- cubic scandium oxide in Ia-3, #206, T = 600 K: r2SCAN meta-GGA heat-carrier mean free path (median) 31 nm, median group speed of heat-conducting phonon modes 4.4 km s⁻¹, median phonon lifetime (heat-carrying modes) 5.9 ps
- BaFMgP in P4/nmm, #129, T = 300 K: r2SCAN meta-GGA heat-carrier mean free path (median) 20 nm, median group speed of heat-conducting phonon modes 2.3 km s⁻¹, median phonon lifetime (heat-carrying modes) 11 ps
- NaSmGeO4 in Pnma, at 300 K: r2SCAN meta-GGA heat-carrier mean free path (median) 29 nm, median group speed of heat-conducting phonon modes 2.6 km s⁻¹, median phonon lifetime (heat-carrying modes) 10 ps
- rock-salt manganese telluride in Fm-3m, #225, T = 300 K: r2SCAN+rVV10 heat-carrier mean free path (median) 11 nm, median group speed of heat-conducting phonon modes 2.1 km s⁻¹, median phonon lifetime (heat-carrying modes) 4.7 ps
- Ca3O6Ru in P21/c, #14, T = 600 K: r2SCAN meta-GGA heat-carrier mean free path (median) 9.0 nm, median group speed of heat-conducting phonon modes 3.3 km s⁻¹, median phonon lifetime (heat-carrying modes) 1.9 ps
- Cd3Te4Zn in I-42m, #121, T = 300 K: r2SCAN+rVV10 heat-carrier mean free path (median) 120 nm, median group speed of heat-conducting phonon modes 1.7 km s⁻¹, median phonon lifetime (heat-carrying modes) 86 ps
- orthorhombic dicalcium stannide, T = 600 K: r2SCAN meta-GGA heat-carrier mean free path (median) 6.4 nm, median group speed of heat-conducting phonon modes 2.0 km s⁻¹, median phonon lifetime (heat-carrying modes) 2.9 ps
- Sn3O4 (tritin tetroxide) in P21/c, #14, T = 300 K: r2SCAN+rVV10 heat-carrier mean free path (median) 85 nm, median group speed of heat-conducting phonon modes 2.2 km s⁻¹, median phonon lifetime (heat-carrying modes) 32 ps